First-principles data

formula  symmetry  case  method  remark  formation energy of the most stable exchange antisite pair [eV]
Cu$_{3}$Y$_{7}$Te$_{12}$  P1  -  r2SCAN+rVV10  another defect is cheaper  1.06
Mn$_{5}$GeSi$_{2}$  Amm2  -  r2SCAN+rVV10  -  -0.07
half-Heusler ZnNiSb  -  -  DFT-r2SCAN  -  1.28
IrZr$_{2}$  I4/mcm  -  DFT-r2SCAN  -  2.67
Co$_{4}$YB  P6/mmm  -  DFT-r2SCAN  -  1.65
Os$_{11}$Co$_{5}$  P4/mmm  -  DFT-r2SCAN  -  -0.25
MnFe2Co3  P4/mmm  -  DFT-r2SCAN  -  -0.03
Zr7Co3  P63mc  -  DFT-r2SCAN  -  1.59
OsTb$_{3}$Si$_{3}$  C2/m  -  DFT-r2SCAN  -  2.45
La3Si4  Immm  -  DFT-r2SCAN  another defect is cheaper  3.92
L12 Ga$_{3}$Sc  -  -  DFT-r2SCAN  -  2.73
In$_{2}$AsSe  P4/mmm  -  r2SCAN+rVV10  -  1.96
omeiite (OsAs2)  Pnnm  elements: metals  r2SCAN+rVV10  -  6.28
Ca3GaN3  P63/m  elements: metals  DFT-r2SCAN  -  3.73
CdAsP  I2$_{1}$2$_{1}$2$_{1}$  -  DFT-r2SCAN  -  2.50
ReU$_{2}$  C2/m  -  DFT-r2SCAN  -  1.42
GaZn$_{2}$AgS$_{4}$  I$\bar{4}$  elements: metals  DFT-r2SCAN  -  0.18
hexagonal Os3MnY2  P6_3/mmc, no. 194  -  DFT-r2SCAN  -  -0.16
LiSnTe2  C2/c  -  r2SCAN+rVV10  -  0.08
Ni$_{5}$Co$_{5}$Fe$_{2}$  Pmm2  elements: metals  DFT-r2SCAN  -  -0.01
Hf$_{3}$Te  I$\bar{4}$  -  DFT-r2SCAN  -  2.12
Cd$_{4}$CsAs$_{3}$  P4/mmm  -  r2SCAN+rVV10  -  2.00
SmNaO$_{2}$  R$\bar{3}$m  -  DFT-r2SCAN  -  0.51
Sn$_{2}$Ni$_{21}$B$_{6}$  Fm$\bar{3}$m  -  DFT-r2SCAN  -  1.59